A 2D form of Bi₂InSbS₂Te₄ [Pm] (3 monolayers) was studied in r²SCAN+D4 (remark: doubtful), where its VBM depth below vacuum equals 4.97 eV.
A 2D form of GeCrTe₃ was studied in PBE+U, where its VBM depth below vacuum equals 4.77 eV.
an ordered In₀.₅Ga₀.₅Sb(112̄0) slab [P3m1] (slab thickness = 8.9 Å) was studied in PBE, where its VBM depth below vacuum equals 4.73 eV.
a K₂PtSi₂(112̄0) slab [P3̄m1] (slab thickness = 8.6 Å) was studied in revPBE, where its VBM depth below vacuum equals 3.45 eV.
Within LDA, the (100) surface of GeSc2Se2Te2 [Imm2] (8.4 Å film) is found to have a VBM depth below vacuum of 4.76 eV.
Within PBE, a slab model of the (112̄0) surface of Al₂CTe (thickness: approx. 7 Å, indexing: ordered cell, substitution: Se for outermost Te) is found to have a VBM depth below vacuum of 4.94 eV.
A slab model of the (110) surface of gallium(III) phosphide (GaP) (roughly 12 Å in thickness, outermost P sites occupied by As) was studied in PBE, where its VBM depth below vacuum equals 5.04 eV.
A 2D form of hafnium trisulfide (HfS₃) [P2₁/m] (1L nanosheet) was studied in PBEsol, where its VBM depth below vacuum equals 5.91 eV.
Within PBEsol, the (010) surface of GaAlS3 [Cm] (7.2 Å film) is found to have a VBM depth below vacuum of 5.55 eV.
a rock-salt yttrium mononitride(001) slab [Fm3̄m] (slab thickness = 17.2 Å) was studied in SCAN, where its VBM depth below vacuum equals 3.37 eV.
Within PBE+D4, a KLaC₂O₆(010) slab [Cm] (slab thickness = 7.8 Å) is found to have a VBM depth below vacuum of 6.36 eV.
A 2D form of Zn₂PBr [P3m1] (1L nanosheet) was studied in r²SCAN+D3(BJ) (remark: doubtful), where its VBM depth below vacuum equals 4.34 eV.
Within HSE03, a Ba₂MnO₃(001) slab [C2/c] (slab thickness = 19.0 Å) (remark: not the ground state) is found to have a VBM depth below vacuum of 3.02 eV.
Within LAK, the (11-20) surface of Li3Sb [P63/mmc] (11.4 Å film) is found to have a VBM depth below vacuum of 4.32 eV. Experiment gives Li3Sb (α, Na3As type, P63/mmc) an ionisation energy of 3.9 eV (photoemissive threshold).
A 2D form of AgSbBr₄ [P2/m] (1L nanosheet) was studied in PBE0@PBE, where its VBM depth below vacuum equals 7.43 eV.
A slab model of the (101̄0) surface of gallium(III) arsenide (GaAs) (roughly 10 Å in thickness, outermost As sites occupied by Sb) was studied in HSE06@PBE (remark: doubtful: the step to a band edge, which was taken from another method's bands, may not hold here), where its VBM depth below vacuum equals 4.37 eV.
Within LDA, a (010) slab of niobia (Nb₂O₅) [Pmmn] (slab thickness = 19.3 Å) is found to have a VBM depth below vacuum of 6.02 eV. In experiments on Nb2O5 (phase not stated), the ionisation energy is 7.79 eV.
Within HSE06@PBE, a corundum-type indium sesquioxide(0001) slab [R3̄c] (slab thickness = 9.7 Å) is found to have a VBM depth below vacuum of 7.71 eV. Experiment gives In2O3 (Ia-3) an ionisation energy of 8.15 eV.
a brookite titania(010) slab (slab thickness = 4.6 Å) was studied in r2SCAN, where its VBM depth below vacuum equals 8.48 eV. In the lab, TiO2 (anatase, I41/amd) shows an ionisation energy of 7.3 eV (valence band maximum relative to vacuum).
a wurtzite aluminum antimonide(112̄0) slab (slab thickness = 4.4 Å) was studied in HSE06@PBE, where its VBM depth below vacuum equals 5.67 eV. In experiments on AlSb (phase not stated), the ionisation energy is 5.22 eV (photothreshold).
a Na₂Au₂TeSe(010) slab [Amm2] (slab thickness = 4.7 Å) was studied in PBE, where its VBM depth below vacuum equals 3.78 eV.
Within PBE, an ordered Hg₀.₅Zn₀.₅Se(112̄0) slab [P3m1] (slab thickness = 8.5 Å) is found to have a VBM depth below vacuum of 5.65 eV.
The (11-20) surface of AlGaN2 [P3m1] (6.3 Å film) was studied in PBE, where its VBM depth below vacuum equals 5.83 eV.
a wolframite-type manganese molybdate(001) slab (slab thickness = 9.9 Å) was studied in PBE (remark: not the ground state), where its VBM depth below vacuum equals 5.63 eV.
a Cd₂MgSeTe₂(112̄0) slab [P3m1] (slab thickness = 4.5 Å) was studied in PBE, where its VBM depth below vacuum equals 5.71 eV.
Within PBE, a 2D form of Sn₂ZrPtS₄Se₄ is found to have a VBM depth below vacuum of 6.16 eV.
Within revPBE+D3, a 2D form of Hg₃AsSe₄I [P6₃mc] (1L nanosheet) (remark: doubtful) is found to have a VBM depth below vacuum of 5.54 eV.
Within PBEsol+D3(BJ), an ordered AlAs₀.₅Sb₀.₅(112̄0) slab [R3m] (slab thickness = 10.5 Å) is found to have a VBM depth below vacuum of 5.02 eV.
a MgCd₃S₂Te₂(112̄0) slab [R3m] (slab thickness = 8.7 Å) was studied in PBEsol, where its VBM depth below vacuum equals 5.62 eV.
Within PBEsol+D3(BJ), a 2D form of In₆TeSSe₄ [Cm] (2 monolayers) (remark: doubtful) is found to have a VBM depth below vacuum of 5.20 eV.
a CuZn₂As₂O₈(001) slab [P1̄] (slab thickness = 18.8 Å) was studied in PBEsol, where its VBM depth below vacuum equals 7.08 eV.
A (110) film of Si2N2O (about 14 Å thick, with Sb for the outermost N) was studied in AM05, where its VBM depth below vacuum equals 4.91 eV.